First-principles data

| formula | space group | system | method | remark | result |
|---|---|---|---|---|---|
| trigonal V₂CN | P3m1 | lattice parameters set to Nb₂CN values | optB88-vdW | - | net magnetic moment μ 0.70 μB per atom |
| tetragonal Ga₂AlP₂N | I4̄m2 | - | PET-OMat-S (machine-learned potential) | without LO-TO splitting | ω_max(Γ) 501 cm⁻¹ |
| trigonal NiCuAl | P3m1 | - | RPBE | doubtful: it includes the strain energy of another functional's geometry | formation energy from the elements -0.12 eV/atom |
| rhombohedral ordered Sc₀.₅In₀.₅N | R3̄m | -2.4% isotropic strain within the (101̄0) plane | PBEsol | - | G_Hill 124.8 GPa; Young's modulus E in the Hill approximation 315.9 GPa; strain energy 18.67 meV per atom; ⟨σ∥⟩ (tension positive) -10.89 GPa; Poisson's ratio (Hill) 0.266 |